Computed values

Ta8WMo2 in C2/m / r²SCAN / plasma frequency 5.41 eV / rms Fermi velocity 4.80 ×10⁵ m/s / resistivity times mean free path 8.83 ×10⁻¹⁶ Ω m² / lowest plasma frequency 5.21 eV / highest plasma frequency 5.74 eV / resistivity times mean free path along best axis 8.18 ×10⁻¹⁶ Ω m²
La2Rh2Au3 in C2/m / r²SCAN / plasma frequency 3.10 eV / rms Fermi velocity 4.24 ×10⁵ m/s / resistivity times mean free path 23.6 ×10⁻¹⁶ Ω m² / lowest plasma frequency 2.65 eV / highest plasma frequency 3.58 eV / resistivity times mean free path along best axis 19.4 ×10⁻¹⁶ Ω m²